Relaxed structures from a DFT study of these cases:
- a Si dangling bond (backed by three N) with added SH near the interface of Si3N4 on the polar faces of GaN
- a Si dangling bond (backed by three N) near the interface of Si3N4 on the polar faces of GaN

They can include metastable forms and reference structures, such as a clean host or a free molecule. Learned potentials proposed many of the starting structures, and made any amorphous part.

A periodic cell (Ga75H21N146SSi50), relaxed in HSE06:
293
Lattice="11.4786 0 0 -0.4415 11.4701 0 -0.2932 -0.2245 23.9293" pbc="T T T"
H 5.284 8.171 0.032
H 7.278 10.256 0.027
N 10.163 1.233 0.443
N 0.027 6.628 0.527
N 9.178 4.406 0.676
N 6.992 1.962 0.813
N 3.838 2.704 0.827
N 0.761 3.564 0.824
N 6.135 4.965 0.772
N 10.539 9.634 0.793
N 4.304 11.078 0.767
N 1.686 0.428 0.862
N 3.057 5.771 0.905
N 8.302 7.363 0.94
N 2.17 8.858 0.855
N 5.272 8.12 1.047
N 7.429 10.399 1.013
Ga 8.739 2.497 1.251
Ga 9.237 10.976 1.324
Ga 6.531 0.26 1.439
Ga 0.405 1.68 1.359
Ga 5.685 3.154 1.428
Ga 10.952 4.873 1.406
Ga 4.753 6.274 1.438
Ga 1.778 7.027 1.369
Ga 10.137 7.837 1.353
Ga 0.839 10.18 1.403
Ga 3.378 0.893 1.452
Ga 2.582 4.074 1.465
Ga 7.85 5.563 1.462
Ga 7.022 8.628 1.62
Ga 3.902 9.361 1.55
N 0.355 1.742 3.336
N 8.797 2.504 3.269
N 10.966 4.832 3.33
N 10.108 7.844 3.316
N 9.221 10.94 3.304
N 6.533 0.191 3.399
N 3.477 0.946 3.405
N 5.652 3.257 3.378
N 2.568 3.995 3.408
N 7.875 5.55 3.381
N 4.816 6.311 3.408
N 1.69 7.09 3.358
N 0.811 10.122 3.373
N 7.016 8.616 3.512
N 3.899 9.374 3.459
Ga 1.682 0.451 3.987
Ga 10.093 1.238 3.994
Ga 7.014 1.991 3.959
Ga 3.897 2.731 4.034
Ga 0.801 3.509 3.997
Ga 9.212 4.266 3.981
Ga 6.104 5.027 4.03
Ga 3.021 5.802 3.983
Ga -0.052 6.598 4.019
Ga 8.359 7.329 4.035
Ga 2.113 8.86 4.041
Ga 10.528 9.646 3.983
Ga 7.46 10.436 4.026
Ga 5.229 8.084 4.072
Ga 4.346 11.165 4.075
N 7.007 1.985 5.931
N 9.215 4.273 5.932
N 3.019 5.803 5.95
N 10.526 9.646 5.941
N 1.687 0.456 5.961
N 10.093 1.223 5.957
N 3.9 2.741 5.982
N 0.807 3.51 5.952
N 6.117 5.029 5.969
N -0.067 6.58 5.964
N 8.346 7.339 5.972
N 5.226 8.094 6.004
N 2.125 8.873 5.984
N 7.454 10.418 5.973
N 4.344 11.163 6.013
Ga 6.56 0.21 6.61
Ga 3.443 0.966 6.628
Ga 0.38 1.731 6.623
Ga 8.763 2.491 6.585
Ga 5.673 3.241 6.594
Ga 2.575 4.023 6.601
Ga 10.978 4.786 6.592
Ga 7.885 5.548 6.571
Ga 4.782 6.296 6.603
Ga 1.711 7.081 6.599
Ga 10.105 7.876 6.608
Ga 7.004 8.624 6.582
Ga 3.893 9.37 6.617
Ga 0.806 10.151 6.625
Ga 9.217 10.912 6.617
N 8.758 2.496 8.537
N 5.666 3.235 8.544
N 10.991 4.788 8.542
N 7.879 5.562 8.505
N 4.787 6.286 8.549
N 1.716 7.085 8.538
N 6.996 8.626 8.525
N 6.547 0.194 8.568
N 3.444 0.965 8.58
N 0.388 1.727 8.595
N 2.576 4.017 8.558
N 10.109 7.903 8.555
N 3.891 9.355 8.555
N 0.815 10.147 8.594
N 9.214 10.908 8.575
Ga 9.205 4.298 9.128
Ga -0.054 6.598 9.14
Ga 8.334 7.352 9.122
Ga 5.233 8.079 9.142
Ga 10.086 1.227 9.193
Ga 6.992 1.98 9.189
Ga 3.896 2.749 9.217
Ga 0.833 3.513 9.24
Ga 6.127 5.015 9.158
Ga 3.013 5.798 9.201
Ga 2.132 8.857 9.222
Ga 7.443 10.395 9.191
Ga 4.317 11.139 9.178
Ga 1.705 0.441 9.283
Ga 10.546 9.678 9.287
N 8.343 7.374 11.035
N 10.062 1.241 11.132
N 9.199 4.337 11.051
N 6.141 4.981 11.108
N 3.005 5.8 11.145
N -0.06 6.631 11.057
N 5.245 8.042 11.078
N 4.277 11.088 11.112
N 6.992 1.963 11.153
N 3.896 2.755 11.17
N 0.829 3.526 11.234
N 2.145 8.829 11.177
N 7.428 10.392 11.159
N 1.716 0.424 11.261
N 10.553 9.74 11.316
Ga 6.475 0.158 11.708
Ga 8.774 2.562 11.694
Ga 10.961 4.864 11.651
Ga 7.871 5.619 11.712
Ga 4.797 6.247 11.707
Ga 10.09 7.893 11.727
Ga 6.996 8.583 11.703
Ga 3.93 9.277 11.748
Ga 0.352 1.71 11.843
Ga 5.665 3.216 11.774
Ga 1.674 7.049 11.815
Ga 3.489 0.96 11.859
Ga 2.604 4.05 11.921
Ga 9.127 11 11.862
Ga 0.929 10.1 12.005
H 3.743 1.115 13.442
H 0.207 1.517 13.386
N 6.104 0.018 13.54
N 8.949 2.947 13.544
N 10.797 5.192 13.583
N 8.085 5.765 13.625
N 5.014 6.087 13.602
N 9.993 7.808 13.62
N 6.98 8.265 13.591
N 1.396 7.124 13.735
N 4.056 8.667 13.74
N 2.945 4.275 13.797
N 9.025 -0.001 13.93
N 5.573 3.128 13.868
H -0.015 4.53 14.006
N 1.567 9.805 13.951
H 6.541 3.383 14.089
Si 9.156 4.566 14.073
Si 8.4 7.405 14.14
H 4.262 9.599 14.128
Si 5.493 7.595 14.193
Si -0.223 6.829 14.257
Si 4.546 4.639 14.36
H 0.453 2.651 14.457
Si 2.381 8.327 14.478
H 9.318 10.973 14.482
Si 5.605 1.339 14.576
Si 6.957 11.188 14.606
Si 8.841 1.716 14.707
N 0.554 3.392 15.153
Si 0.898 10.59 15.242
N 7.26 1.377 15.277
Si 2.175 3.907 15.268
N 1.525 0.797 15.492
N 9.205 4.317 15.738
N 10.675 10.644 15.666
N 3.366 2.733 15.834
N 8.47 7.852 15.841
N 4.659 0.464 15.889
N 10.104 1.831 15.901
N 5.695 7.641 15.904
N 6.581 10.173 15.898
N -0.398 6.777 16.003
N 4.693 4.824 16.09
Si 10.615 3.454 16.165
N 2.803 8.025 16.165
Si -0.092 0.801 16.268
Si 3.023 1.171 16.264
H 9.046 5.104 16.351
N 1.943 5.248 16.399
Si 7.041 8.593 16.408
Si 9.801 7.577 16.887
Si 4.377 7.909 16.903
N 1.289 10.02 16.878
Si 5.27 10.859 16.895
Si 4.524 3.332 16.978
H 6.408 2.048 17.053
Si 0.485 5.745 17.142
Si 3.435 5.383 17.212
Si -0.361 10.194 17.285
N 4.243 9.573 17.494
N 11.064 4.21 17.605
Si 2.512 9.155 17.579
N 5.682 2.346 17.709
H 6.808 6.046 17.815
N 2.587 1.34 17.909
N 10.303 8.911 17.923
N -0.135 0.313 17.989
N 6.851 0.121 18.145
N 9.391 6.429 18.08
N 4.058 6.683 18.106
N 7.126 8.796 18.113
N 3.479 3.981 18.19
H 2.044 0.595 18.316
N 0.586 6.748 18.568
H 8.744 2.137 18.675
Si 7.918 5.985 18.78
Si 7.392 10.382 18.849
Si 2.668 2.709 18.927
Si 10.063 3.888 19.042
Si 5.909 1.264 19.129
N 9.657 2.207 19.111
N 8.358 4.427 19.335
N 2.1 8.836 19.31
Si 10.38 0.687 19.407
Si 10.559 6.509 19.364
N 8.995 10.681 19.482
Si 6.52 8.164 19.646
Si 10.111 9.296 19.62
N 4.979 -0.077 19.924
Si 4.295 6.28 19.857
Si 1.597 7.252 19.906
N 1.3 3.016 19.961
N 3.814 2.264 20.103
N 5.45 4.826 20.064
N 10.931 4.976 20.066
N 4.896 8.012 20.116
N 2.545 5.84 20.228
N 7.473 6.873 20.219
N 9.883 7.774 20.304
N 6.668 9.778 20.285
N 6.42 2.44 20.358
Si 7.093 4.031 20.401
N 2.135 0.304 20.488
Si 1.128 4.651 20.594
N -0.027 9.878 20.578
Si 1.717 10.047 20.555
Si 4.91 3.322 20.719
Si 4.792 9.749 20.746
Si 3.77 0.704 20.783
Si 1.133 1.589 21.043
N 10.993 0.929 21.133
H -0.382 10.692 21.092
Si 8.679 7.365 21.446
N 0.689 7.349 21.527
H 0.151 8.213 21.483
N 3.145 9.869 21.636
Si 7.255 10.086 21.896
N 8.376 0.263 22.154
N 7.333 4.322 22.164
H 5.954 7.163 22.221
N 0.77 4.819 22.308
N 9.533 6.019 22.344
N 8.157 8.71 22.318
N 4.529 3.556 22.39
S 4.824 6.459 22.4
N 5.529 10.129 22.369
H 7.574 0.804 22.491
N 4.058 0.898 22.463
Si 9.808 1.249 22.498
N 1.67 2.286 22.532
N 10.108 3.027 22.516
Si -0.172 6.226 22.625
Si 8.958 4.395 22.83
Si 4.048 10.791 22.937
Si 3.416 2.361 23.036
Si 0.375 3.344 23.031
Si 5.771 4.611 22.969
H 10.189 9.398 23.704
H 1.95 8.643 23.765
H 7.956 7.32 23.863

A periodic cell (Ga75H21N146SSi50, charge +4), relaxed in HSE06:
293
Lattice="11.4786 0 0 -0.4415 11.4701 0 -0.2932 -0.2245 23.9293" pbc="T T T"
N 10.187 1.256 0.479
N 0.078 6.652 0.537
N 6.988 2.227 0.58
N 9.316 4.403 0.707
N 6.325 4.849 0.676
N 4.335 11.097 0.74
N 1.715 0.453 0.802
N 3.909 2.724 0.82
N 3.137 5.778 0.794
N 5.34 8.077 0.81
N 2.223 8.876 0.799
N 10.577 9.659 0.782
N 0.871 3.591 0.855
N 8.355 7.373 0.933
N 7.467 10.473 0.967
Ga 6.539 0.312 1.329
Ga 8.842 2.548 1.298
Ga 4.95 6.237 1.295
Ga 0.46 1.696 1.39
Ga 1.799 7.096 1.386
Ga 10.174 7.872 1.377
Ga 0.882 10.206 1.389
Ga 9.289 10.988 1.369
Ga 3.394 0.893 1.451
Ga 2.638 4.029 1.51
Ga 11.055 4.899 1.455
Ga 7.948 5.569 1.464
Ga 7.052 8.655 1.54
Ga 3.98 9.33 1.472
Ga 5.628 3.231 1.62
N 8.809 2.518 3.244
N 6.572 0.267 3.277
N 0.393 1.766 3.336
N 11.017 4.848 3.349
N 4.864 6.306 3.26
N 1.754 7.088 3.312
N 10.156 7.866 3.312
N 0.854 10.139 3.342
N 9.261 10.96 3.307
N 3.502 0.971 3.382
N 2.628 4.033 3.398
N 7.924 5.571 3.371
N 7.038 8.643 3.428
N 3.957 9.378 3.372
N 5.685 3.27 3.464
Ga 1.713 0.46 4.008
Ga 10.131 1.255 4.011
Ga 7.058 1.999 4.017
Ga 0.843 3.53 4.026
Ga 9.25 4.293 4
Ga 6.156 5.076 4.042
Ga 3.088 5.829 4.002
Ga -0.008 6.62 4.032
Ga 8.392 7.366 4.021
Ga 5.269 8.091 4.023
Ga 2.167 8.886 4.016
Ga 10.573 9.665 3.997
Ga 7.48 10.462 3.986
Ga 4.387 11.182 4.024
Ga 3.909 2.732 4.089
N 10.112 1.25 5.948
N 7.029 2.001 5.94
N 9.235 4.29 5.926
N 3.05 5.827 5.932
N 8.363 7.367 5.943
N 5.244 8.103 5.945
N 2.149 8.893 5.944
N 10.548 9.669 5.933
N 7.462 10.443 5.923
N 1.707 0.474 5.955
N 3.914 2.76 5.996
N 0.835 3.531 5.953
N 6.133 5.06 5.955
N -0.04 6.604 5.954
N 4.37 11.18 5.956
Ga 6.573 0.221 6.613
Ga 3.465 0.973 6.632
Ga 0.4 1.75 6.638
Ga 8.786 2.513 6.607
Ga 5.691 3.267 6.605
Ga 2.593 4.048 6.623
Ga 10.999 4.81 6.601
Ga 7.907 5.579 6.572
Ga 4.804 6.326 6.614
Ga 1.733 7.109 6.602
Ga 10.12 7.899 6.608
Ga 7.017 8.647 6.564
Ga 3.916 9.387 6.593
Ga 0.827 10.168 6.63
Ga 9.226 10.932 6.609
N 8.759 2.516 8.54
N 5.668 3.257 8.539
N 10.99 4.812 8.539
N 7.881 5.586 8.495
N 4.784 6.311 8.542
N 1.714 7.11 8.53
N 10.106 7.924 8.544
N 6.992 8.648 8.498
N 3.89 9.376 8.526
N 6.546 0.212 8.555
N 3.447 0.985 8.572
N 0.39 1.747 8.595
N 2.576 4.043 8.561
N 0.817 10.171 8.588
N 9.212 10.93 8.558
Ga 9.202 4.32 9.134
Ga -0.06 6.623 9.142
Ga 8.329 7.378 9.118
Ga 5.231 8.107 9.135
Ga 10.085 1.246 9.2
Ga 6.992 1.997 9.192
Ga 3.896 2.772 9.214
Ga 0.827 3.536 9.246
Ga 6.127 5.039 9.153
Ga 3.006 5.825 9.204
Ga 2.131 8.881 9.221
Ga 7.442 10.413 9.183
Ga 4.316 11.156 9.168
Ga 1.706 0.464 9.286
Ga 10.542 9.699 9.28
N 8.319 7.398 11.031
N 10.05 1.262 11.137
N 9.176 4.353 11.053
N 6.119 5.004 11.094
N 2.974 5.825 11.143
N -0.09 6.655 11.059
N 5.221 8.068 11.068
N 7.413 10.407 11.147
N 4.258 11.109 11.099
N 6.974 1.976 11.155
N 3.877 2.782 11.17
N 0.802 3.55 11.234
N 2.116 8.856 11.18
N 1.709 0.456 11.273
N 10.532 9.762 11.31
Ga 10.933 4.888 11.647
Ga 6.461 0.166 11.697
Ga 8.754 2.577 11.7
Ga 7.846 5.639 11.695
Ga 4.772 6.267 11.682
Ga 10.061 7.92 11.73
Ga 6.971 8.605 11.698
Ga 3.903 9.3 11.735
Ga 3.489 0.988 11.829
Ga 0.334 1.737 11.849
Ga 5.653 3.242 11.765
Ga 1.64 7.073 11.813
Ga 2.572 4.075 11.909
Ga 9.107 11.018 11.85
Ga 0.895 10.133 11.998
H 0.197 1.541 13.397
N 6.051 -0.03 13.521
H 3.856 1.18 13.458
N 8.906 2.957 13.561
N 10.742 5.213 13.585
N 8.027 5.776 13.615
N 4.954 6.101 13.579
N 9.929 7.834 13.634
N 6.921 8.282 13.593
N 1.324 7.161 13.742
N 3.985 8.693 13.732
N 2.885 4.279 13.801
N 8.966 0.019 13.941
N 5.521 3.146 13.854
H -0.066 4.556 14
N 1.478 9.864 13.975
H 6.484 3.387 14.107
Si 9.099 4.583 14.065
Si 8.334 7.408 14.126
H 4.21 9.628 14.101
Si 5.421 7.61 14.159
Si 4.499 4.649 14.325
Si -0.293 6.847 14.256
H 0.372 2.677 14.448
Si 5.484 1.314 14.493
Si 2.297 8.384 14.451
H 9.257 10.992 14.49
Si 6.897 11.182 14.596
Si 8.749 1.721 14.712
N 0.482 3.401 15.165
N 7.158 1.369 15.257
Si 2.108 3.908 15.26
Si 0.803 10.629 15.277
N 1.44 0.833 15.576
N 9.143 4.359 15.744
N 10.575 10.692 15.716
N 4.571 0.454 15.872
N 3.293 2.761 15.874
N 5.602 7.637 15.884
N 8.386 7.816 15.853
N 6.522 10.153 15.895
N 9.988 1.861 15.966
N 10.986 6.761 16.032
Si 10.535 3.476 16.149
N 4.66 4.842 16.065
N 2.693 8.093 16.145
Si -0.186 0.846 16.307
Si 2.963 1.195 16.302
H 8.984 5.162 16.33
N 1.886 5.244 16.426
Si 6.957 8.564 16.385
Si 4.271 7.97 16.829
Si 5.194 10.849 16.836
Si 4.503 3.353 16.946
Si 9.692 7.55 16.913
N 1.173 10.061 16.933
H 6.339 2.008 16.952
Si 0.435 5.776 17.14
Si 3.406 5.397 17.162
Si -0.48 10.222 17.318
N 4.171 9.593 17.5
N 5.645 2.321 17.646
N 11.018 4.173 17.627
Si 2.426 9.197 17.565
N 10.185 8.913 17.946
N 2.599 1.391 17.976
H 6.644 5.771 17.982
N 3.947 6.747 18.03
N 6.824 0.072 18.11
N 11.203 0.367 18.057
N 9.228 6.396 18.145
N 7.058 8.718 18.129
N 3.552 4.057 18.236
H 2.034 0.667 18.391
H 8.863 2.083 18.571
N 0.444 6.795 18.571
Si 7.339 10.334 18.836
Si 7.825 5.773 18.855
Si 5.856 1.202 19.014
Si 2.721 2.779 18.966
Si 10.137 3.913 19.073
N 2.035 8.869 19.311
N 9.418 2.173 19.438
Si 10.447 6.497 19.379
Si 10.336 0.614 19.54
N 8.448 4.33 19.463
Si 6.392 8.161 19.633
Si 10.043 9.281 19.639
N 8.919 10.642 19.572
Si 4 6.444 19.722
N 4.932 -0.072 19.89
Si 1.42 7.347 19.907
N 1.318 3.072 19.983
N 10.935 4.998 20.116
N 3.888 2.396 20.169
N 6.455 2.384 20.204
N 2.394 5.957 20.224
N 4.78 8.006 20.158
N 5.123 5.181 20.337
N 9.736 7.757 20.31
N 6.611 9.741 20.283
N 7.296 6.746 20.373
N 2.153 0.353 20.5
Si 7.945 3.065 20.488
Si 1.129 4.706 20.612
N -0.064 9.88 20.57
Si 1.696 10.089 20.556
Si 5.104 3.419 20.715
Si 4.723 9.762 20.747
Si 3.795 0.789 20.764
Si 1.17 1.634 21.061
N 11.029 0.919 21.187
H -0.431 10.637 21.154
S 6.156 5.918 21.444
N 0.583 7.415 21.553
Si 8.694 7.364 21.569
H 0.065 8.291 21.563
N 3.103 9.848 21.649
Si 7.225 10.079 21.881
N 8.422 0.265 22.171
N 7.809 3.481 22.213
N 0.856 4.891 22.348
N 5.507 10.129 22.349
N 4.097 0.869 22.446
N 4.906 3.374 22.437
N 9.526 5.967 22.382
N 8.128 8.714 22.355
N 1.825 2.357 22.517
Si 9.898 1.228 22.577
N 10.379 2.995 22.558
H 7.665 0.752 22.655
Si -0.164 6.254 22.661
Si 9.202 4.266 22.885
Si 4.024 10.768 22.917
Si 3.552 2.348 23.018
Si 0.553 3.378 23.07
Si 6.386 3.379 23.314
H 2.743 5.495 23.709
H 5.111 7.97 23.727
H 1.967 8.66 23.708
H 10.217 9.43 23.694
H 7.997 7.29 23.857
H 7.174 10.062 23.909

A periodic cell (Ga75H21N146SSi50, charge +1, net moment 1 μB), relaxed in HSE06:
293
Lattice="11.4786 0 0 -0.4415 11.4701 0 -0.2932 -0.2245 23.9293" pbc="T T T"
H 7.267 10.262 0.013
N 10.163 1.237 0.437
N 0.029 6.628 0.53
N 9.187 4.403 0.678
N 1.687 0.434 0.848
N 6.994 1.962 0.805
N 3.836 2.71 0.829
N 0.769 3.572 0.823
N 6.138 4.964 0.777
N 2.17 8.86 0.837
N 10.536 9.636 0.779
N 4.305 11.081 0.763
N 3.052 5.779 0.851
N 8.295 7.359 0.926
N 5.263 8.117 0.995
N 7.424 10.4 1
Ga 8.74 2.493 1.252
Ga 10.12 7.846 1.343
Ga 9.232 10.976 1.314
Ga 6.534 0.262 1.437
Ga 0.397 1.674 1.354
Ga 5.692 3.149 1.427
Ga 10.945 4.871 1.412
Ga 4.822 6.285 1.435
Ga 1.717 7.08 1.399
Ga 0.829 10.19 1.389
Ga 3.378 0.885 1.451
Ga 2.56 4.008 1.487
Ga 7.863 5.561 1.463
Ga 3.904 9.367 1.532
Ga 7.021 8.63 1.598
N 0.358 1.745 3.329
N 8.797 2.505 3.264
N 10.967 4.832 3.329
N 1.702 7.077 3.338
N 10.108 7.844 3.305
N 9.22 10.94 3.293
N 6.532 0.192 3.392
N 3.475 0.95 3.398
N 5.651 3.257 3.373
N 2.573 4.018 3.392
N 7.872 5.55 3.378
N 4.795 6.306 3.37
N 3.899 9.372 3.438
N 0.812 10.119 3.358
N 7.009 8.612 3.49
Ga 1.681 0.45 3.987
Ga 10.093 1.237 3.992
Ga 7.016 1.989 3.961
Ga 3.903 2.729 4.035
Ga 0.795 3.509 4.001
Ga 9.208 4.264 3.984
Ga 6.104 5.024 4.025
Ga 3.023 5.805 4.023
Ga -0.06 6.597 4.018
Ga 8.357 7.332 4.03
Ga 2.116 8.868 4.035
Ga 10.526 9.648 3.978
Ga 7.458 10.434 4.019
Ga 5.227 8.088 4.063
Ga 4.347 11.167 4.069
N 10.093 1.224 5.95
N 7.006 1.987 5.926
N 0.811 3.512 5.946
N 9.215 4.275 5.928
N 10.526 9.647 5.932
N 1.687 0.456 5.954
N 3.898 2.745 5.974
N 6.112 5.035 5.956
N 3.02 5.805 5.957
N -0.064 6.582 5.955
N 8.346 7.341 5.962
N 5.224 8.091 5.988
N 2.125 8.871 5.971
N 7.453 10.417 5.963
N 4.343 11.162 6.003
Ga 6.56 0.211 6.607
Ga 3.443 0.965 6.626
Ga 0.379 1.731 6.623
Ga 8.763 2.492 6.586
Ga 5.673 3.243 6.593
Ga 2.574 4.019 6.612
Ga 10.979 4.788 6.592
Ga 7.885 5.551 6.568
Ga 4.787 6.3 6.612
Ga 1.707 7.086 6.607
Ga 10.104 7.879 6.606
Ga 7.004 8.625 6.579
Ga 3.893 9.371 6.614
Ga 0.805 10.152 6.624
Ga 9.216 10.912 6.614
N 8.758 2.497 8.533
N 5.666 3.238 8.538
N 10.992 4.791 8.537
N 7.879 5.564 8.499
N 4.788 6.288 8.548
N 1.716 7.087 8.537
N 10.11 7.904 8.549
N 6.995 8.627 8.518
N 3.891 9.356 8.548
N 6.548 0.196 8.561
N 3.445 0.967 8.574
N 0.389 1.729 8.59
N 2.577 4.019 8.558
N 0.816 10.149 8.588
N 9.215 10.909 8.568
Ga 9.205 4.3 9.128
Ga -0.056 6.6 9.142
Ga 8.333 7.354 9.12
Ga 5.234 8.083 9.143
Ga 10.086 1.229 9.193
Ga 6.993 1.981 9.187
Ga 3.898 2.75 9.218
Ga 0.832 3.514 9.242
Ga 6.128 5.016 9.16
Ga 3.013 5.8 9.204
Ga 2.133 8.86 9.223
Ga 7.444 10.398 9.189
Ga 4.318 11.141 9.176
Ga 1.705 0.443 9.282
Ga 10.546 9.68 9.285
N 9.2 4.34 11.048
N 8.344 7.377 11.032
N 10.064 1.244 11.13
N 6.142 4.983 11.106
N 3.005 5.803 11.144
N -0.06 6.633 11.056
N 5.246 8.046 11.076
N 4.278 11.091 11.108
N 6.993 1.964 11.15
N 3.896 2.757 11.168
N 0.829 3.529 11.232
N 2.145 8.832 11.175
N 7.43 10.394 11.155
N 1.717 0.427 11.258
N 10.553 9.742 11.312
Ga 6.476 0.159 11.707
Ga 8.775 2.565 11.694
Ga 10.96 4.867 11.651
Ga 7.873 5.621 11.712
Ga 4.798 6.25 11.704
Ga 10.091 7.896 11.727
Ga 6.999 8.586 11.701
Ga 3.931 9.28 11.747
Ga 0.352 1.713 11.843
Ga 5.667 3.217 11.772
Ga 1.674 7.052 11.814
Ga 3.49 0.962 11.857
Ga 2.604 4.052 11.92
Ga 9.128 11.002 11.86
Ga 0.928 10.104 12.002
H 3.748 1.118 13.442
H 0.211 1.521 13.387
N 6.107 0.015 13.539
N 8.95 2.95 13.545
N 10.798 5.195 13.583
N 8.086 5.769 13.625
N 5.015 6.091 13.598
N 9.995 7.812 13.621
N 6.982 8.27 13.589
N 1.397 7.129 13.734
N 4.057 8.673 13.737
N 2.947 4.275 13.797
N 9.027 0.002 13.929
N 5.575 3.129 13.866
N 1.566 9.813 13.95
H -0.014 4.533 14.005
H 6.544 3.383 14.087
Si 9.157 4.57 14.073
Si 8.401 7.408 14.139
H 4.265 9.605 14.122
Si 5.494 7.599 14.187
Si -0.221 6.833 14.256
Si 4.55 4.641 14.353
H 0.451 2.658 14.458
Si 2.381 8.336 14.472
H 9.322 10.975 14.48
Si 5.606 1.338 14.57
Si 6.961 11.186 14.605
Si 8.841 1.718 14.707
N 0.555 3.396 15.156
Si 0.899 10.599 15.242
N 7.26 1.376 15.276
Si 2.176 3.907 15.267
N 1.527 0.805 15.501
N 9.207 4.324 15.74
N 10.676 10.65 15.668
N 3.367 2.743 15.847
N 8.471 7.853 15.843
N 4.66 0.469 15.891
N 10.102 1.837 15.908
N 5.696 7.644 15.898
N 6.584 10.174 15.902
N -0.391 6.781 16.005
N 4.703 4.83 16.084
Si 10.615 3.46 16.167
N 2.803 8.036 16.161
Si -0.093 0.807 16.271
Si 3.026 1.179 16.271
H 9.047 5.113 16.351
N 1.949 5.243 16.408
Si 7.042 8.592 16.41
Si 9.805 7.581 16.886
Si 4.377 7.926 16.887
N 1.289 10.028 16.881
Si 5.273 10.863 16.891
H 6.413 2.041 17.034
Si 4.54 3.339 16.971
Si 0.49 5.749 17.143
Si 3.447 5.387 17.198
Si -0.361 10.197 17.285
N 4.245 9.579 17.501
N 11.067 4.214 17.61
Si 2.512 9.163 17.576
N 5.698 2.352 17.698
H 6.8 6.034 17.839
N 2.599 1.356 17.921
N 10.305 8.912 17.927
N -0.135 0.315 17.993
N 6.857 0.121 18.146
N 9.395 6.427 18.077
N 4.058 6.695 18.088
N 7.112 8.788 18.12
N 3.525 4.002 18.212
H 2.045 0.619 18.326
H 8.786 2.137 18.595
N 0.59 6.746 18.576
Si 7.926 5.993 18.788
Si 7.39 10.375 18.849
Si 2.679 2.729 18.931
Si 10.076 3.888 19.047
Si 5.917 1.27 19.114
N 9.655 2.208 19.118
N 8.368 4.433 19.346
N 2.1 8.846 19.311
Si 10.377 0.686 19.406
Si 10.558 6.511 19.361
N 8.991 10.678 19.486
Si 10.113 9.296 19.625
Si 6.518 8.154 19.661
Si 4.254 6.317 19.816
N 4.986 -0.053 19.926
Si 1.586 7.273 19.913
N 1.3 3.036 19.956
N 3.794 2.296 20.139
N 10.934 4.981 20.081
N 4.884 7.998 20.136
N 5.424 4.916 20.196
N 2.548 5.869 20.247
N 7.492 6.882 20.222
N 6.388 2.483 20.329
N 9.897 7.77 20.308
N 6.657 9.773 20.289
Si 7.142 4.016 20.437
N 2.14 0.315 20.489
Si 1.132 4.665 20.593
N -0.023 9.884 20.582
Si 1.72 10.059 20.554
Si 3.773 0.721 20.785
Si 4.896 3.346 20.754
Si 4.8 9.764 20.754
Si 1.137 1.601 21.035
N 10.997 0.94 21.128
H -0.381 10.693 21.102
N 0.694 7.367 21.547
Si 8.682 7.388 21.453
H 0.154 8.231 21.501
N 3.152 9.879 21.633
Si 7.275 10.103 21.89
N 8.375 0.293 22.143
N 7.377 4.244 22.178
N 0.804 4.841 22.327
N 8.232 8.771 22.304
N 4.546 3.559 22.425
N 9.535 6.024 22.355
S 5.212 6.536 22.38
N 5.541 10.145 22.37
H 7.577 0.826 22.502
N 4.065 0.901 22.466
Si 9.817 1.256 22.489
N 1.68 2.298 22.528
N 10.141 3.037 22.521
Si -0.18 6.238 22.618
Si 8.982 4.39 22.833
Si 4.058 10.797 22.934
Si 3.426 2.358 23.033
Si 0.385 3.35 23.025
Si 5.809 4.629 22.96
H 1.938 8.642 23.746
H 10.162 9.396 23.69
H 2.753 5.532 23.759
H 7.928 7.287 23.846
H 5.029 7.967 23.905
